Simulation summary

| Crystal | Space group | System | Theory | Remark | Result | observed |
|---|---|---|---|---|---|---|
| rutile SnO2(110), hydroxylated with 4.7 terminal OH/nm² and 4.7 bridging OH/nm² | - | reaction O-H* + ZnCl2 → O-ZnCl* + HCl (first ligand exchange), 1.29 nm² cell | transition-state theory on RPBE//r2SCAN+rVV10 | r2SCAN+rVV10 missed its lab check on barriers; a higher saddle may lie on the way; sensitive to the slab's thickness; the products lie above the transition state | log10(rate/s⁻¹) per free site from the gas at 1 Torr, 300 °C -5.4; log10(rate/s⁻¹) per free site from the gas at 1 Torr, 400 °C -4.4; log10 k (s⁻¹) for barrier crossing from the adsorbed state, 100 °C -2.6; log10 k (s⁻¹) for barrier crossing from the adsorbed state, 200 °C 0.6; log10 k (s⁻¹) for barrier crossing from the adsorbed state, 300 °C 2.7; log10 k (s⁻¹) for barrier crossing from the adsorbed state, 400 °C 4.1 | - |
| ordered Hf0.5Zr0.5O2 | Pc | Ta_Hf, an ordered alloy, in its lowest form at each charge | HSE06 | not checked against measurements | lowest principal value of the defect elastic dipole, q = +1, Fermi energy at the valence-band maximum (expansion positive) -7.4 eV; P_2 (principal elastic dipole components ordered P_1 ≤ P_2 ≤ P_3, positive = expansive), q = +1, E_F = E_VBM -5.4 eV; largest principal elastic dipole component, q = +1, Fermi level referenced to and set at the VBM (positive sign for lattice dilation) -1.5 eV | - |
| α-cristobalite SiO2(101) with 4.9 single silanols per nm² | - | reaction O-AlMe(OiPr)* + NH2 → O-Al(OiPr)(CH2)* + NH3 (hydrogen abstraction by a radical; following O-H* + AlMe2(OiPr) → O-AlMe(OiPr)* + CH4; the grafted Al is bonded to one O and one OH of the surface), 1.63 nm² cell | r2SCAN+rVV10 | - | vacuum-aligned highest occupied eigenvalue of the slab in the final state without any gas-phase product -5.84 eV; lowest unoccupied energy level of the product slab with respect to vacuum, without any gaseous by-product -2.70 eV; net change over the step in the simulation cell's out-of-plane dipole (positive outwards, initial surface to final surface, any gas-phase product removed) 0.01 e Å | - |
| gaseous SiPh(OMe)⁻ | - | doublet, anion of: methoxo(phenyl)silicon | ωB97X-D3(BJ) | - | Si Hirshfeld charge -0.19 e; Hirshfeld charge on the phenyl ligand -0.50 e; charge on the MeO ligand from Hirshfeld population analysis -0.31 e; Si Hirshfeld spin population 0.62; Hirshfeld spin population on the phenyl ligand 0.29; Hirshfeld spin pop. on OMe 0.09 | - |
| free pair of neutral hydrogen and oxygen atoms | - | lowest electronic state found, relative to the separate atoms | scalar-relativistic PBE0 | not checked against measurements | two-body interaction energy at 0.25 Å separation 147.2 eV; two-body interaction energy at 0.3 Å separation 96.29 eV; two-body interaction energy at 0.35 Å separation 63.40 eV; two-body interaction energy at 0.4 Å separation 41.55 eV; two-body interaction energy at 0.45 Å separation 26.75 eV; two-body interaction energy at 0.5 Å separation 16.60 eV | - |
| bond cleavage in adsorbed AlH(CH3CH(CH3)O) yielding the adsorbates AlH and CH3CH(CH3)O on aluminum-terminated Al3Ti(110) | - | - | rev-vdW-DF2 | this method puts whole depositions too far uphill | ΔE of reaction with adsorbates at infinite separation 0.42 eV | - |
| underdense amorphous InGaZnO4 of density 5.53 g/cm³ | - | O atom (neighbours Ga at 1.82 Å (which has 4 O), Zn at 1.94 Å (4 O), Zn at 2.00 Å (4 O), Zn at 2.27 Å (4 O); 2.47 Å from the defect) at interstitial H (charge 0; as H on metal; nearest metals Zn at 1.8 Å, Zn at 1.8 Å, Zn at 2.5 Å, Zn at 2.6 Å and Ga at 2.8 Å) | LAK on r2SCAN geometries | a learned potential made the glass; the structure isn't a minimum in HSE06; this form is never the stable one in HSE06 | isotropic hyperfine interaction constant of the ¹⁷O nucleus -30.7 MHz; ¹⁷O hyperfine principal value (smallest in magnitude) -12.1 MHz; intermediate-magnitude principal component of the oxygen-17 hyperfine interaction -12.3 MHz; ¹⁷O HFC tensor principal value of greatest magnitude -67.8 MHz | - |
| oxygen vacancy in an O-excess (6.2 nm⁻²) stack of amorphous HfO2 between W(110) electrodes | - | 5.7 Å from the electrode's outer plane at interface 1, in the amorphous HfO2, at a site bonded to 4 Hf, 8.8×10¹³ per cm² | LAK | one site in one model; includes another atom's leaving its site; the charge is unsure | q at E_F of the electrode 2 e | - |
| clean Si(001)-2×1 with −3.0% in-plane biaxial strain | - | reaction Si2H6(g) → Si2H5* + H* (dissociative adsorption) at the two atoms of one dimer (bare Si and bare Si), 2.22 nm² cell | transition-state theory on HSE06-D3(BJ)//r2SCAN+rVV10 | r2SCAN+rVV10 missed its lab check on barriers | log10(rate/s⁻¹) per free site from the gas at 1 Torr, 600 °C 4.3; log10(rate/s⁻¹) per free site from the gas at 1 Torr, 800 °C 3.7; log10(rate/s⁻¹) per free site from the gas at 1 Torr, 1000 °C 3.4; log10 k (s⁻¹) for barrier crossing from the adsorbed state, 400 °C 9.9; log10 k (s⁻¹) for barrier crossing from the adsorbed state, 600 °C 10.3; log10 k (s⁻¹) for barrier crossing from the adsorbed state, 800 °C 10.5 | - |
| one H atom on free-standing graphene with a six-atom hole (one ring) whose 6 rim atoms are replaced by N | - | where it lands | HSE06-D3(BJ) on r2SCAN+rVV10 geometries | the spin state depends on the k-mesh | net spin moment 1 μB | - |
| OH-terminated amorphous HfO2 (6.7 OH/nm²) | - | reaction O-H* + O-Hf(NEtMe)3* → (O)2Hf(NEtMe)2* + HNEtMe (later ligand exchange; following O-H* + Hf(NEtMe)4 → O-Hf(NEtMe)3* + HNEtMe; the grafted Hf is bonded to two O and one OH of the surface), 1.19 nm² cell | ωB97M-V//r2SCAN+rVV10 | r2SCAN+rVV10 missed its lab check on barriers; one patch of a glass that a learned potential made | barrier height with respect to the start of the path 0.44 eV; reverse barrier from the adsorbed products 0.42 eV | - |
| gas-phase dissociative ionization e⁻ + GeMe3(SiMe3) → GeMe3⁺ + SiMe3 + 2 e⁻ | - | - | r2SCAN-D4//ωB97X-D3(BJ) | not checked against measurements | thermodynamic threshold (T = 0 K) 9.39 eV | - |
| polar orthorhombic (Pca21) ZrO2 with Ca on 3.12% of the cation sites and compensating vacancies on 1.56% of the O sites | - | clamped to the polar phase's (111) plane at -1% biaxial strain, in its own lowest orientation, one quasi-random Zr31CaO63 cell | r2SCAN+rVV10 | not checked against measurements | film energy relative to the polar orthorhombic phase (Pca2_1) film 0.0 meV per formula unit | - |
| the gas-phase dissociative ionization e⁻ + Ge(CH2Ph)Cl3 → GeCl3⁺ + CH2Ph + 2 e⁻ | - | - | PBE0-D3(BJ)//ωB97X-D3(BJ) | not checked against measurements | thermodynamic threshold (T = 0 K) 11.26 eV | - |
| Ni2Si (nickel silicide) | Pnma | (111) surface, outer planes as cut: Si/Ni2/Si/Si at depths of 0.0/0.2/0.4/0.6 Å, axes: 5.0 × 3.7 × 7.0 Å | rev-vdW-DF2 | not checked against measurements | E_vac − E_F 4.88 eV | Ni2Si (Pnma): work function 4.94 eV |
| ion-pair production in the gas phase (e + FeI(CO) → CO⁺ + FeI⁻ + e) | - | - | ωB97M-V//ωB97X-D3(BJ) | not checked against measurements | thermodynamic threshold (T = 0 K) 14.00 eV | - |
| bare Ru(0001) slab | - | octylphosphonic acid adsorbed, 1.57 nm² cell | r2SCAN+rVV10 | crowded by its periodic images | molecular E_ads, negative for exothermic adsorption -2.33 eV | - |
| ScCuGe | P-62m | r2SCAN structure | r2SCAN with spin–orbit coupling | - | ballistic-limit conductance per cross-sectional area, current crossing the (0001) plane 0.181 ×10¹⁵ S/m²; ballistic-limit conductance per cross-sectional area, current crossing the (10-10) plane 0.102 ×10¹⁵ S/m²; ballistic-limit conductance per cross-sectional area, current crossing the (11-20) plane 0.0985 ×10¹⁵ S/m²; ballistic-limit conductance per cross-sectional area, current crossing the (10-11) plane 0.162 ×10¹⁵ S/m² | - |
| an O vacancy in amorphous Ga-Zn oxide (Ga:Zn = 1:5) | - | 150-atom sample no. 4 | r2SCAN + transition-state theory | a learned potential made the glass; not checked against measurements | base-10 logarithm of the defect diffusivity in cm²/s at 100 °C in the +2 charge state -17.9; base-10 logarithm of the defect diffusivity in cm²/s at 200 °C in the +2 charge state -14.3; base-10 logarithm of the defect diffusivity in cm²/s at 300 °C in the +2 charge state -12.0; base-10 logarithm of the defect diffusivity in cm²/s at 400 °C in the +2 charge state -10.4 | - |
| the aqueous cleavage of the Si-F bond of Si(OSiH3)(OH)2-F (a cluster model of fluorinated SiO2) by water (helped by HF) | - | 3 further explicit waters, etchant at 1 mol/L, an alternative to the lowest path found, associative path | PBE0-D3(BJ)/SMD//B3LYP-D4 | this method missed its lab check | Gibbs energy of activation at 25 °C taken as the largest increase from the reactants or any preceding minimum 80.5 kJ mol⁻¹ | - |
| hydroxylated monoclinic ZrO2(-111) surface (4.5 bridging OH/nm²) | - | surface Zr atom (bonded to 6 O, and to O of the adsorbate; 1.6 Å below the adsorbate-free surface's top heavy atom) beside the adsorbed product of the step O-Hf(C5H5)(NMe2)2* + H2O → O-Hf(C5H5)(NMe2)(OH)* + HNMe2 (earlier: HfCp(NMe2)3 binds at O-H and loses NMe2 as HNMe2), coverage 0.75 per nm² | HSE06 ΔSCF on r2SCAN+rVV10 geometries | its lab check passed, but had no case like this; the product may have lower forms; less sure for a transition metal in a compound | Zr 3d5/2 relative binding energy (substrate line set to zero) 0.01 eV | - |
| monoclinic Ga2O3 | - | H_i-Va_Ga associate, charge -1, spin 1/2, on the Ga site with 4 O at a mean 1.84 Å, about Cs symmetry, nucleus: O with 2 Ga at 1.98 Å, with the most spin | HSE06 | - | isotropic ¹⁷O hyperfine constant A_iso -47.1 MHz; ¹⁷O axial hyperfine parameter b with A∥ = a + 2b -135 MHz; ¹⁷O nuclear quadrupole coupling e²Qq/h -14.7 MHz; electric field gradient asymmetry parameter 0.31; site spin magnetisation (Voronoi-cell integration) 0.932 electrons; atomic s spin population ρ_s (PAW sphere) 0.013 electrons | - |
| HCOOH(a) → HCO(a) + OH(a) on the nickel (111) surface | - | - | optB88-vdW//rev-vdW-DF2 | the same calculation in rev-vdW-DF2 missed its lab check | reaction barrier measured from the adsorbed reactant 0.71 eV; E_TS − E(gas-phase reactant) -0.01 eV | - |
| diffusion of the Si self-interstitial along the Σ11 (113)[1-10] symmetric tilt grain boundary in fluorite CoSi2 | - | - | RPBE | not checked against measurements; may depend on the cell's width | E_m along [1-10] 1.12 eV; E_m along [33-2] 1.12 eV | - |